First-principles data

1. monoclinic InAlScYN4 (space group No. 8), ε_[001] = -1.2%, uniaxial: r²SCAN direction-averaged hole mass mh (harmonic mean) 0.671 mₑ, energy relative to the unstrained structure 0.797 meV/atom, σ (uniaxial, tension positive) -1.579 GPa